Simulation summary

polar orthorhombic (Pca21) HfO₂ with Y on 12.5% of the cation sites and W on 6.25% of the cation sites, σ = 0, Hf₂₆Y₄W₂O₆₄ SQS (one configuration), lowest path found for P reversal of 32 f.u., no constraint on the path | HSE06 on r2SCAN+rVV10 geometries (remark: not checked against measurements; the saddle is unconfirmed; its saddle is one of uniform reversal) | ΔEsw (switching barrier) 16.6 meV per formula unit
reaction cyclo[C(CHCH2)CHCHCHCH]* → cyclo[C(CCH2)CHCHCHCH]* + H* on Ru/Si-terminated CsCl-type RuSi(110) precovered with 14.4 Si per nm², in-plane cell area 0.97 nm² | rev-vdW-DF2 (remark: the barrier may be too high, as the path starts above the reactants' lowest state; the surface itself rearranges; the layer rearranges into a higher form than its reference, and a lower one may exist) | r(C···H) of the scissile bond in the transition structure 1.51 angstrom | abs(ν_imag) at the TS, rigid slab 1151 cm^-1 | net charge on the adsorbate at the saddle point (Bader partitioning) -2.36 e | zero-point energy contribution to the forward activation barrier -0.17 eV
fully NH-covered TiN(111), with NH on the N sites that continue the bulk lattice, Cl atom (in Cl3Zr; bonded to Zr; accepting an H bond from N; one of 3 alike) of the adsorbed product of the step N-H* + ZrCl4 → N-ZrCl3* + HCl, surface concentration Γ = 1.08 nm⁻² | r2SCAN+rVV10 (remark: an idealized termination; the product may have lower forms) | bond distance R(Cl–Zr) 2.43 angstrom | acceptor···H separation in the H bond accepted from N–H 2.25 angstrom | vertical position with respect to the top non-H surface atom prior to adsorption 2.9 angstrom
[Cu(C₁₀H₁₃N₂O₈)(H₂O)]2- (solvent: water), tetrahedral, singlet, ligand bound by 1 amine N and 2 carboxyl O, protonated at amine N; ligand, in any protonation state: ethylenediaminetetraacetate | B3LYP-D4/C-PCM with 12 explicit outer waters | average Cu–O bond distance for coordinated carboxy groups 2.166 angstrom | average bond distance between Cu and the amine N of the ligand 2.168 angstrom | mean copper–oxygen distance for inner-sphere water ligands 2.031 angstrom | number of H-bonds donated by the solute to the outer waters 1 | number of H-bonds accepted from outer-shell waters 11
antipolar orthorhombic Pbca HfO₂ with a barium cation fraction of 6.25% and a compensating oxygen-vacancy concentration of 3.12% of O sites, film constrained in plane to the (111) net of the polar phase, biaxially strained by +2%, own lowest-energy orientation, alloy modeled by one Hf₃₀Ba₂O₆₂ SQS | DFT (r2SCAN) (remark: not checked against measurements) | pseudocubic lattice parameter, shortest axis 5.052 angstrom | intermediate-length cell edge in the pseudocubic setting 5.170 angstrom | longest pseudocubic axis 5.328 angstrom
rearranged NH₂/NH-functionalized a-Si₃N₄ surface, one impact of a neutral 5 eV O atom, incident along the normal, aimed at a point 0.1 Å from the highest Si atom, on a line that passes 0.60 Å from H 0.7 Å above the top and 0.66 Å from N at the top, slab at 0 K, at the moment of the greatest force on the projectile | r2SCAN molecular dynamics (remark: one trajectory, not a mean; a learned potential made the glass) | F_net on the projectile 20.1 eV/Å | instantaneous distance of the projectile from the nearest hydrogen atom 0.78 angstrom | height of the topmost host atom minus that of the projectile 0.27 angstrom
gas-phase OA reaction Ru(cod)(CO)₂ + CH₃OH ⟶ RuH(CH₃O)(cod)(CO)₂, cod: 1,5-cyclooctadiene | ωB97X-D3(BJ) | d(O–H) of the broken bond in the product 2.58 angstrom | product Mayer bond order for the broken oxygen–hydrogen bond 0.00 | length of the newly formed Ru–O bond in the product 2.09 angstrom | Mayer bond order of the new Ru-O bond in the product 0.62 | length of the newly formed Ru–H bond in the product 1.58 angstrom | Mayer bond order of the new Ru-H bond in the product 0.89
β-Ga₂O₃ (C2/m), complex of an O monovacancy and a Ti atom occupying a Ga lattice site, Ga site: 6-fold O coordination, mean distance 2.00 Å, O site: 3-fold Ga coordination, mean distance 1.87 Å, net moment 1 μB (q = +2) and 0 μB (q = +1), metastable geometry for q = +2 | DD-r2SCAN (remark: one charge is never the lowest (negative U); the pair isn't bound at some charges; such values missed their lab check) | emission linewidth at 0 K for electron capture by the +2 charge state 0.54 eV
In-Ga-O in the amorphous phase (In:Ga at. ratio 1:2), Ga atom (bonded to 5 O; to 4 O without the defect; 2.54 Å from the defect) at interstitial H (charge +1; as a hydroxyl; nearest metals Ga at 2.2 Å, Ga at 2.4 Å, Ga at 2.5 Å, In at 2.9 Å and Ga at 3.3 Å) | HSE06 on r2SCAN geometries (remark: such values missed their lab check; a learned potential made the glass) | ⁷¹Ga QCC (C_Q) -16.1 MHz
an extra Ti atom in amorphous Al2O3, charge +1, mean over cells' lowest sites | DFT (r2SCAN) (remark: this method missed its lab check; a learned potential made the glass; charge or spin leaves the guest in some cells) | distance from Ti to its nearest neighbor 2.04 angstrom
ZrSiO4 (I41/amd), vacancy of O next to interstitial H, charge 0, spin 1/2, about Cs symmetry, nucleus: Si with 4 O at 1.63 Å, 3.62 Å from the atom with the most spin | PBEsol on HSE06 geometries (remark: this charge is never the stable one) | Voronoi atomic spin population ρ 0.007 electrons
In-Ga-O in the amorphous phase (In:Ga at. ratio 3:1), O atom (bonded to 2 In and 1 Ga at 1.85 to 2.11 Å), melt-quench model no. 8, without defects | LAK on r2SCAN geometries (remark: such values missed their lab check; a learned potential made the glass) | ¹⁷O C_Q 5.34 MHz
gas-phase dissociation Ru(NH2)(hfac)(CO)2 → Ru(hfac)(CO)2 + NH2, hfac: hexafluoroacetylacetonato | r2SCAN-D4//ωB97X-D3(BJ) (remark: not checked against measurements) | ΔE_diss(0 K) 2.23 eV
Ti₅Si₃ (P6₃/mcm), vacancy-mediated Ir diffusion, replacing titanium, with a titanium-site vacancy as its partner | PBEsol on r2SCAN geometries (remark: not checked against measurements) | binding energy of the solute–vacancy pair (positive values mean binding) 0.36 eV
α-cristobalite SiO2(101) with 4.9 single silanols per nm², band of the rock of CH3 bonded to Si (the highest in wavenumber of 3 such; 3 modes per cell) at the reacting site before the step O-SiMe3* + ZnEt2 → O-ZnEt* + SiMe3Et (earlier: SiMe3(NMe2) binds at O-H and loses NMe2 as HNMe2), 1.6 nm² cell | rev-vdW-DF2 (remark: not checked against measurements) | per-cell infrared absorption intensity for light polarized normal to the surface 37 km/mol
clean W(110) single-crystal surface, ordered monolayer of the carboxylic acid C13H23F3O2 (R-COOH → RCOO* + ½ H2, R = 12,12,12-trifluorododecyl), areal density 4.04 nm⁻², 2-molecule supercell | BEEF-vdW on rev-vdW-DF2 geometries (remark: this kind of calculation missed its lab check; such changes were mostly too negative; a carboxylate has bent over, and binds through its carbon too) | work function change upon coating -0.40 eV
wurtzite AlN, Mo atom occupying an Al lattice site, charge 0, spin 1/2, about Cs symmetry, nucleus: Al with 4 N at 1.87 to 1.91 Å, 2.84 Å from the atom with the most spin, mean of 2 alike | r2SCAN on HSE06 geometries (remark: the ground state is unsure; the isotropic part lacks core polarization) | isotropic hyperfine parameter a for ²⁷Al 18.8 MHz | ²⁷Al dipolar hyperfine coupling b (A∥ = a_iso + 2b) 0.86 MHz
H₂* dissociation to 2 H* on Mo(321) + 1.8 PhEt/nm², 1.67 nm² cell, PhEt: ethylbenzene | r2SCAN+rVV10//rev-vdW-DF2 (remark: the same calculation in rev-vdW-DF2 missed its lab check on clean surfaces' barriers; it may split as it lands) | activation energy (Ea) relative to the adsorbed reactant state 0.00 eV
V_O with added S near the a-HfO₂/a-In₂O₃ interface, 0.0 Å into the a-HfO₂ from interface 1 | DFT (r2SCAN) (remark: one site in one model; the glass itself may hold the carrier; the defect moves or rebonds away from this site; includes a wider rearrangement of the stack; an unsure charge correction; its depth differs with its charge; the same calculation in HSE06 missed its lab check) | Et − Ev (+6/+4), a-In₂O₃ 0.82 eV | Et − Ev (+4/0), a-In₂O₃ 1.10 eV
Ti-site co-substituted α-PbO₂-type TiO₂ (1 Zn + 2 Sb, 16-f.u. cell), most favorable arrangement found, no external stress | HSE06 on r2SCAN+rVV10 geometries (remark: the same calculation in r2SCAN+rVV10 missed its lab check; the rutile cell can't hold a distortion that may lower it; these methods wrongly put other TiO2 phases below rutile; the α-PbO2-type cell's phonons weren't tested) | ΔE vs. rutile 1.0 meV per formula unit
CuAl2 (I4/mcm), randomly placed Nb atoms on Al sites, 6.2 per 100 lattice sites, or 9% of the Al sites, atoms at rest, averaged over directions | LDA + Kubo-Greenwood on PBEsol geometries | residual (zero-temperature) resistivity 81.2 uOhm cm | residual resistivity per unit defect concentration 13 μΩ cm per % of sites
hydroxylated rutile SnO₂(110) with 4.7 on-top OH and 4.7 bridging OH per square nanometre, reaction O-SnBr3* + H2O → O-SnBr2(OH)* + HBr (co-reactant's ligand exchange; following O-H* + SnBr4 → O-SnBr3* + HBr; the grafted Sn is bonded to one O and one OH of the surface), A = 1.29 nm² per surface cell | transition-state theory on ωB97M-V//r2SCAN+rVV10 (remark: r2SCAN+rVV10 missed its lab check on barriers; sensitive to the slab's thickness; the products lie above the transition state) | log₁₀ of the rate of crossing the barrier from the gas, per free site, in s⁻¹, at p = 1 Torr and T = 100 °C -2.6 | log₁₀ of the rate of crossing the barrier from the gas, per free site, in s⁻¹, at p = 1 Torr and T = 200 °C -1.7 | log₁₀ of the rate of crossing the barrier from the gas, per free site, in s⁻¹, at p = 1 Torr and T = 300 °C -1.1 | log₁₀ of the rate of crossing the barrier from the gas, per free site, in s⁻¹, at p = 1 Torr and T = 400 °C -0.7 | log10 of the rate constant in s⁻¹ from the adsorbed state at 100 °C 0.9 | log10 of the rate constant in s⁻¹ from the adsorbed state at 200 °C 3.3
Pt (Fm3̄m), interstitial P diffusion | PBEsol on rescaled r2SCAN geometries (remark: not checked against measurements; run without spin, though r2SCAN would give the crystal moments; the small cell strains the saddle, raising its energy) | migration energy for three-dimensional diffusion excluding zero-point energy 1.15 eV | migration energy Em for three-dimensional diffusion including r2SCAN ZPE 1.13 eV
diamond-cubic Ge (Fd3̄m), C interstitial, at the measured lattice, charge +1, spin 1/2, about C2v symmetry, nucleus: Ge with 4 Ge at 2.43 to 2.45 Å, 3.44 Å from the atom with the most spin, mean of 4 alike | PBEsol on HSE06 geometries | Voronoi atomic spin population ρ 0.028 electrons
amorphous indium gallium zinc oxide (In:Ga:Zn = 1:3:6 in atomic ratio) with interstitial hydrogen, 154-atom supercell, sample 8 | r2SCAN + transition-state theory (remark: a learned potential made the glass; the activation energy is too high, to judge by measurements) | log10 D0 (cm²/s), q = +1, 100–400 °C -0.9
CaF₂(111) slab, reaction Ca* + 2 F* + 2 HNMe2(g) → Ca vacancy + Ca(NMe2)2(g) + 2 HF(g) at a top Ca atom (originally bonded to 7 F), surface area of 1.52 nm² per cell | rev-vdW-DF2//r2SCAN+rVV10 (remark: r2SCAN+rVV10 missed its lab check on which materials etch) | overall ΔE per removed atom 9.19 eV
aqueous cleavage of the Si-H bond of Si(OH)-H on an edge of a ten-atom cage cut from silicon and capped with H, as on a (100) face (a cluster model of silicon) by OH⁻ with N(CH3)4⁺, associative route in 1 M pre-associated etchant with 3 extra explicit solvent waters | LC-ωPBE-D3(BJ)/SMD//B3LYP-D4 (remark: this method missed its lab check; the change with temperature is unreliable) | log10 of the Eyring rate constant per bond (s⁻¹) at 80 °C and 1 M preassociated etchant 5.4
In-Zn-O in the amorphous phase (In:Zn at. ratio 1:1), In atom (bonded to 6 O; 2.92 Å from the defect) at interstitial H (charge -1; as H on metal; nearest metals Zn at 1.6 Å, Zn at 1.6 Å, In at 2.9 Å, In at 2.9 Å and In at 3.2 Å) | DFT (r2SCAN) (remark: such values missed their lab check, which had only other elements; a learned potential made the glass; usually not the lowest form at this charge; includes a lasting rearrangement of the glass) | ¹¹⁵In nuclear quadrupole coupling constant (C_Q) 143 MHz | EFG tensor asymmetry 0.64
m-HfO₂, complex of a Ta atom occupying a Hf lattice site and a Sc atom occupying a Hf lattice site, charge +1, spin 1/2, about C1 symmetry, nucleus: Hf with 7 O at 2.04 to 2.21 Å, 2.14 Å from the atom with the most spin | DD-PBE0 on HSE06 geometries (remark: the isotropic part lacks core polarization) | isotropic hyperfine coupling constant of ¹⁷⁷Hf -18.4 MHz | dipolar ¹⁷⁷Hf hyperfine coupling constant T (A∥ = a_iso + 2T) -0.77 MHz
Rh(CH₂CHCH₂)(CO)₂ adsorbed on CH₂CHCH₂-precovered Rh(211) with 1.9 CH₂CHCH₂ per nm², in-plane cell area 1.07 nm² | rev-vdW-DF2 (remark: this method missed its lab check on clean surfaces; the layer rearranges into a higher form than its reference, and a lower one may exist) | E_ads (negative if bound) -3.55 eV | weakening of adsorption relative to the clean surface (positive if weaker) 0.74 eV
Ru(0001) with a (2×2) O adlayer at quarter-monolayer coverage in hcp hollows, band of the symmetric Ru-F stretch of F bonded to two Ru (one mode per cell) at the reacting site after the step WF6 → WF5* + F*, in-plane cell area of 1.0 nm² | DFT (PBEsol) (remark: the product may have lower forms) | avg. bond length (stretching bonds) 2.136 angstrom
TiB₂ (P6/mmm), AlB₂ prototype, [0001] tensile loading, all other stresses zero | RPBE (remark: not checked against measurements; in r2SCAN an instability sets in before the peak) | engineering tensile strain at peak stress 32.5 %